First-principles data

r2SCAN gives a vacancy of Mg next to a vacancy of O in MgO [Fm-3m] (in its lowest form at each charge) (remark: not checked against measurements) an Ω_rel for q = -1 with EF at the valence-band maximum of 3.1 Å3 and an Ω_rel for q = -1 with EF at the conduction-band minimum of -6.7 Å3.